First-principles data

the gas-phase electron-impact dissociative ionization e + C2Cl4 → CCl2⁺ + CCl2 + 2e (parent molecule: tetrachloroethylene) was studied in r2SCAN-D4//ωB97X-D3(BJ), where its thermochemical threshold energy at 0 K equals 13.79 eV.
Within DFT-r2SCAN, an In atom (neighbours O at 2.06, 2.12, 2.15, 2.29, 2.31 and 2.45 Å; nearest metal Zn at 2.93 Å; 3.43 Å from the defect) at interstitial H (charge +1; as a hydroxyl; nearest metals Zn at 2.5 Å, Ga at 2.6 Å, In at 2.6 Å, Zn at 2.9 Å and In at 3.1 Å) in InGaZnO4 quenched into the amorphous state at 270 K ps⁻¹ (remark: not checked against measurements; a learned potential made the glass; without the cell's charged background, about 0.2 eV higher per unit of positive charge; with the core hole its sign may differ) is found to have an initial-state In 1s binding-energy shift (relative to its element's mean in the defect-free film) of -0.04 eV and an initial-state In 1s binding-energy shift (relative to the same atom without the defect) of 0.25 eV.
A surface Ru atom (bonded to H and 9 Ru, and to O of the adsorbate; level with the adsorbate-free surface's top heavy atom; one of 3 alike) beside adsorbed atomic O on Ru(0001) with one fcc-bound H atom per top-layer Ru atom (at a coverage of 0.99/nm²) was studied in PBEsol ΔSCF on r2SCAN+rVV10 geometries (remark: at best metastable, as a reacted form is lower; a bond of the surface opens), where its core-level Ru 3d5/2 binding energy (from the Fermi level, calibrated to one measured line) equals 280.05 eV and its core-level Ru 3d5/2 binding-energy shift (relative to the substrate's own line) equals 0.06 eV.
Within optB88-vdW//r2SCAN+rVV10, the reaction AlMe2(OiPr) → AlC4H10O* + CH3* (AlMe2(OiPr) = isopropoxodimethylaluminium) on amorphous SiO2 with 4.1 OH per nm² (1.45 nm² cell) (remark: not checked against measurements; one patch of a glass that a learned potential made; the slab has a lower form) is found to have a reaction energy (from the separated reactants to the adsorbed products) of -2.23 eV.
The reaction Ru(cymene)(chd) → RuC16H20* + H* + H* (in which further bonds part too; Ru(cymene)(chd) = (1,3-cyclohexadiene)(p-cymene)ruthenium) on bare W(110) (1.13 nm² cell, gas at 10 Pa) was studied in transition-state theory on optB88-vdW//r2SCAN+rVV10 (remark: r2SCAN+rVV10 missed its lab check on sticking probabilities; crowded by its periodic images; from a constrained structure, not a true saddle; other bonds change too; the adsorbed molecule has a nearly broken bond; with estimated vibrations), where its log10 of the net rate per site in s⁻¹, ignoring competing reactions (150 °C) equals 3.9, its log10 of the net rate per site in s⁻¹, ignoring competing reactions (250 °C) equals 4.1, its log10 of the net rate per site in s⁻¹, ignoring competing reactions (350 °C) equals 4.1 and its log10 of the net rate per site in s⁻¹, ignoring competing reactions (450 °C) equals 4.0.
Within transition-state theory on RPBE//r2SCAN+rVV10, the reaction BH3(g) → BH2* + H* (dissociative adsorption) at the two atoms of one dimer (bare Ge and bare Ge) on clean Si0.5Ge0.5(001)-2×1, strained to the lattice of Si (−2.0%) (2.36 nm² cell) (remark: r2SCAN+rVV10 missed its lab check on barriers; one random arrangement of the alloy) is found to have a log10 of the rate constant of crossing the barrier in s⁻¹ (from the adsorbed state, 400 °C) of 11.7, a log10 of the rate constant of crossing the barrier in s⁻¹ (from the adsorbed state, 600 °C) of 12.1, a log10 of the rate constant of crossing the barrier in s⁻¹ (from the adsorbed state, 800 °C) of 12.3 and a log10 of the rate constant of crossing the barrier in s⁻¹ (from the adsorbed state, 1000 °C) of 12.4.
Within rev-vdW-DF2, a 5-atom Au cluster on bare Si(100), with buckled dimers (p(2×2)) (unreacted with the surface) (remark: the same calculation in r2SCAN+rVV10 missed its lab check) is found to have an energy of the heaped or upright form less the flat-lying form of 0.88 eV.
Within r2SCAN molecular dynamics, the As PKA in GaAs (F-43m, cubic) (T = 0 K, N = 144 atoms, CN = 4 (Ga), PKA direction [0.75 0.4 1], 54° off the PKA→Ga bond vector, impact parameter b = 1.3 Å to As 3.8 Å ahead) is found to have a farthest excursion of the struck atom (after a recoil of 6.91 eV) of 2.09 Å, a farthest excursion of the struck atom (after a recoil of 8.29 eV) of 2.33 Å, a farthest excursion of the struck atom (after a recoil of 9.95 eV) of 2.65 Å, a farthest excursion of the struck atom (after a recoil of 11.9 eV) of 3.49 Å, a farthest excursion of the struck atom (after a recoil of 13.1 eV) of 4.08 Å and a farthest excursion of the struck atom (after a recoil of 14.3 eV) of 5.11 Å.
Within HISS, threefold-coordinated Si atom bonded to two Si and one O, close to the Al2O3/Si(001) interface (0.6 Å deep in Si, interface 2, bottom Si(001)/Al2O3 interface) (remark: one site in one model; the same calculation in HSE06 failed its lab check) is found to have an effective correlation energy U (charge 0) of 0.37 eV.
Within r2SCAN on HSE06 geometries, the Ge–vacancy complex (Ge_Al–V_O) in α-Al2O3 (R-3c, rhombohedral) (charge 0, spin 1/2, about C1 symmetry, nucleus: O with 3 Al at 1.82 to 1.93 Å and 1 Ge at 2.05 Å, 2.05 Å from the atom with the most spin) is found to have a quadrupole coupling eQVzz/h of ¹⁷O of 2.00 MHz and a net spin on the atom (in its Voronoi cell) of 0.074 electrons.
Within DFT-r2SCAN, an O atom (neighbours Zn at 1.87 Å (which has 3 O), In at 2.11 Å (6 O), In at 2.17 Å (6 O); 3.08 Å from the defect) at an O vacancy (charge +1; the missing O was bonded to 1 In, 1 Ga and 1 Zn; nearest metals Zn at 1.7 Å, Ga at 1.9 Å, In at 2.7 Å, Zn at 3.3 Å and Zn at 3.3 Å) in amorphous In-Ga-Zn-O (In:Ga:Zn = 5:1:6) (remark: a learned potential made the glass; it may ionize in a larger cell; this form is never the stable one in HSE06) is found to have a net s spin on the atom (in its PAW sphere) of 0.005 electrons and a net p spin on the atom (in its PAW sphere) of 0.051 electrons.
inward hopping of N atoms at the stepped (321) facet of Mo (1.8 N nm⁻², initial state: lowest-energy site ≤ 2.15 Å deep, final state: lowest-energy site 2.15–4.3 Å deep) was studied in BEEF-vdW on rescaled rev-vdW-DF2 geometries, where its overall barrier (without zero-point energy) equals 1.21 eV.